DFT results

- CdEr3N [Pm-3m, no. 221]: MACE-MPA-0 (machine-learned potential) lowest Γ-point phonon frequency excluding acoustic modes (imaginary reported as negative) 76.14 1/cm
- TaAl [P-6m2, no. 187]: LDA enthalpy of formation -0.17 eV/atom; vs observed: TaAl (phase not stated): formation enthalpy -19.2 kcal/mol (298 K)
- CsSrP [P4/nmm, no. 129]: SCAN+rVV10 computed energy band gap 1.64 eV
- InAl4As2Sb3 [Cm, no. 8], uniaxial strain ε = +1% along [010]: CAM-B3LYP computed energy band gap 4.35 eV
- AgAlGeSe3S [P1, no. 1]: r2SCAN ρ_calc 4.588 g/cc, mean NN distance 2.349 Å, unit-cell edge length a 5.756 Å, unit-cell parameter b 5.849 Å, unit-cell edge length c 6.518 Å, average distance from Se to its 3 nearest neighbors 2.481 Å
- LiCa2SbO [P4/mmm, no. 123]: HSE06 computed min. direct gap 0.961 eV
- ZrCu2Ga [Fm-3m, no. 225]: PBEsol mean atomic volume 14.5 Å³/atom
- BaZnH2O2At2 [Cm, no. 8]: PBEsol enthalpy of formation -1.38 eV/atom
- Fe3PbSn2 [P6/mmm, no. 191]: PBEsol+SOC (remark: not the ground state) N(E) within ~0.2 eV of EF 0.814 states/eV per atom, largest local spin magnetic moment μ_spin 1.954 Bohr magnetons, magnitude of the largest atomic orbital magnetic moment 0.067 Bohr magnetons
- KLu2NbO6 [R3, no. 146]: r²SCAN+D3(BJ)-ATM mean high-frequency relative permittivity 3.934, mean long-wavelength refractive index 1.984, refractive index difference ne − no -0.054
- MoWNb2S4Se4 [Pmm2, no. 25]: r²SCAN+D3(BJ) N(E) within ~0.4 eV of EF 0.438 states/eV per atom, ω_max(Γ) of the simulation cell 401.5 1/cm
- Mg6SSe2Te3 [Pm, no. 6], +2.4% (100) biaxial strain: MN15-L computed energy band gap 2.52 eV
- In2S3 [R-3c], +0.5% biaxial strain in the (10-10) plane: r²SCAN+D4 energy difference ΔE with respect to the unstrained lattice 0.377 meV/atom, mean in-plane stress (negative in compression) 0.599 GPa
- CuAlSnSe4 [I-4], -2% biaxial strain in the (001) plane: LDA (remark: without LO-TO splitting) highest optical phonon frequency at Γ 367 1/cm
- Mg2Zn2S3Te [Amm2, no. 38], uniaxial strain ε = -1.2% along [010]: r2SCAN mean atomic volume 23.3 Å³/atom
- HfV2WN4 [Pmm2, no. 25]: SevenNet-0 (machine-learned potential) (remark: doubtful: it relaxed to a cell whose proportions differ from the given one's by over 8%) lowest Γ-point phonon frequency excluding acoustic modes (imaginary reported as negative) -109.7 1/cm
- V5Ru [Cmmm, no. 65], +0.75% (100) biaxial strain: r2SCAN computed energy band gap 0.00 eV
- MoS3 [P6_3, no. 173]: r2SCAN lowest Γ-point phonon frequency excluding acoustic modes (imaginary reported as negative) 55.84 1/cm
- Hg2Zn4S3Se3 [P3m1, no. 156]: PBEsol mean atomic volume 22.7 Å³/atom
- Hf2TaS2Se4 [P3m1, no. 156]: LDA (remark: doubtful: it includes the strain energy of another functional's geometry) enthalpy of formation -1.24 eV/atom
- Ag2Co5 [I4/mmm]: PBEsol enthalpy of formation 0.19 eV/atom
- AcAg2BSe3S [P1]: HSE06 lowest Γ-point phonon frequency excluding acoustic modes (imaginary reported as negative) 16.63 1/cm
- Al2Ga2SbAs3 [Pmm2, no. 25], -0.75% (001) biaxial strain: HSE06 unit-cell edge length a 4.076 Å, unit-cell parameter b 4.076 Å, unit-cell edge length c 11.66 Å, ρ_calc 4.629 g/cc, mean NN distance 2.488 Å, d_min(Sb–first shell) 2.598 Å
- CuSbS [Pmn2_1, no. 31]: HSE06 (remark: without LO-TO splitting) highest optical phonon frequency at Γ 315 1/cm